[r2SCAN+D3(BJ)] Zr3S4Te2 (P3m1), under 1.5 GPa pressure: cell parameter a = 3.732 Å, c lattice constant = 18.09 Å, volumetric mass density = 4.999 g/cm3, mean distance to the closest neighbouring atom = 2.626 Å, shortest bond length from S to its first coordination sphere = 2.529 Å, maximum distance from S to its first-shell neighbors = 2.578 Å
[BEEF-vdW] FeCo4Ni8 (C2/m), under 2 GPa pressure: magnetic moment per atom = 1.09 μ_B/atom
[AM05] SrMgO4 (C2), +1% equibiaxial strain in (100): hole eff. mass (directional harmonic avg.) = 1.893 m_e
[AM05] VMoNi8 (P4/m), uniaxial [100] strain of +1.6%: calculated energy gap = 0.00 eV